DFT (PBEsol) run on amorphous InGaZnO4 with 6.9 OH per nm², band of the Al-O stretch of O bonded to Al, Ga and Zn (mixed with the skeletal bend at Ga bonded to five O; one mode per cell) at the reacting site before the step O-AlMe(OiPr)* + H2O → O-Al(OH)(OiPr)* + CH4 (earlier: AlMe2(OiPr) monomer binds at O-H and loses Me as CH4), 1.2 nm² cell (remark: not checked against measurements; one small patch, and a learned potential made the glass) finished: IR intensity per cell from the dynamic dipole normal to the surface = 95 km/mol
r2SCAN+rVV10 run on Si(100)-(2×1), with one NH2 and one H on each dimer, and every NH2 on the same side of the row, band of the Si-N stretch of NH2 bonded to Si (2 modes per cell) at the reacting site after the step N-H* + HfCl4 → N-HfCl3* + HCl, 1.2 nm² cell (remark: not checked against measurements; the product may have lower forms) finished: IR intensity per cell from the dynamic dipole normal to the surface = 6.0 km/mol